compound, case, method, remark, quadrupole coupling C_Q of ¹⁷O [MHz], field-gradient asymmetry η
amorphous In-Ga-Zn oxide (In:Ga:Zn = 2:3:1), "O atom (bonded to 2 In and 1 Ga at 1.83 to 2.09 Å), defect-free, quenched sample 5", DFT-r2SCAN, such values missed their lab check; a learned potential made the glass, 5.36, 0.76